Computed values

[r2SCAN on HSE06 geometries] diamond cubic Si [Fd-3m], Cl on a lattice site, charge +2, spin 1/2, about C2v symmetry, nucleus: Si with 4 Si at 2.35 to 2.36 Å, 5.68 Å from the atom with the most spin, mean of 4 alike (remark: the isotropic part lacks core polarization): isotropic HFCC of ²⁹Si = -14.3 MHz, ²⁹Si anisotropic hyperfine parameter b (with A∥ = a + 2b) = -1.17 MHz
[DD-PBE0 on HSE06 geometries] β-Si3N4, complex of an O substitutional on N and a C substitutional on Si, charge -2, spin 1/2, on the N site with 3 Si at a mean 1.74 Å, about C1 symmetry, nucleus: Si with 1 O at 1.64 Å, 3 N at 1.75 to 2.08 Å and 1 C at 1.95 Å, 1.95 Å from the atom with the most spin (remark: the isotropic part lacks core polarization): isotropic HFCC of ²⁹Si = 36.7 MHz, ²⁹Si anisotropic hyperfine parameter b (with A∥ = a + 2b) = 1.63 MHz
[PBEsol on HSE06 geometries] α-quartz SiO2, complex of a native O interstitial and H in an interstitial position, charge 0, spin 1/2, about C1 symmetry, nucleus: Si with 5 O at 1.63 to 1.95 Å, 1.95 Å from the atom with the most spin (remark: the isotropic part lacks core polarization): isotropic HFCC of ²⁹Si = 17.8 MHz, ²⁹Si anisotropic hyperfine parameter b (with A∥ = a + 2b) = -0.61 MHz
[PBEsol on HSE06 geometries] sinoite (Si2N2O), complex of an O monovacancy and a N-on-O antisite defect, charge +2, spin 1/2, about Cs symmetry, nucleus: Si with 1 O at 1.62 Å and 3 N at 1.72 to 1.73 Å, 3.22 Å from the atom with the most spin, mean of 2 alike (remark: the isotropic part lacks core polarization): isotropic HFCC of ²⁹Si = 2.56 MHz, ²⁹Si anisotropic hyperfine parameter b (with A∥ = a + 2b) = -0.28 MHz
[HSE06] 4H-SiC [P63mc], interstitial C next to interstitial C, 4H polytype, charge +1, spin 1/2, about Cs symmetry, nucleus: Si with 4 C at 1.81 to 1.86 Å, 2.68 Å from the atom with the most spin (remark: the isotropic part lacks core polarization): isotropic HFCC of ²⁹Si = -38.1 MHz, ²⁹Si anisotropic hyperfine parameter b (with A∥ = a + 2b) = -18.9 MHz